With rev-vdW-DF2, we obtain for an ordered monolayer of the carboxylic acid C3H6O2 (R-COOH → RCOO* + ½ H2, R = ethyl) on bare Mo(110) (remark: not checked against measurements; a small difference, which magnifies errors; at one density or more, a carboxylate has bent over, and binds through its carbon too) a reaction energy per added molecule (on going from 3.58 to 4.09 per nm², negative if favourable) of -2.1 eV and a reaction energy per added molecule (on going from 4.09 to 4.77 per nm², negative if favourable) of -2.4 eV.
Calculations on an ordered monolayer of the thiol C4H10S (R-SH → RS* + H*, R = butyl, H* on a surface anion) on bare wurtzite ZnO(10-10) with optB88-vdW on rev-vdW-DF2 geometries (remark: not checked against measurements; a small difference, which magnifies errors) yield a reaction energy per added molecule (on going from 2.98 to 3.98 per nm², negative if favourable) of -2.1 eV and a reaction energy per added molecule (on going from 3.98 to 4.47 per nm², negative if favourable) of -1.4 eV.